Calculated properties

1. Ni$_2$Al$_3$ (P$\bar{3}$m1), Zn dissolved, chemical-potential range limited by precipitation of the pure elements or by vacancies forming spontaneously, without other compounds as competing phases: r2SCAN (remark: this method missed its lab check; this route is in doubt) equilibrium activation energy Q for diffusion via Ni vacancies in the Ni-rich limit, measured from its lowest-energy site 6.52 eV, activation energy for Al-vacancy-mediated diffusion at equilibrium under Ni-rich conditions, referenced to the most stable site 2.95 eV, activation energy for Ni-vacancy-mediated diffusion at equilibrium under Al-rich conditions, referenced to the most stable site 3.35 eV, equilibrium activation energy Q for diffusion via Al vacancies in the Al-rich limit, measured from its lowest-energy site 5.10 eV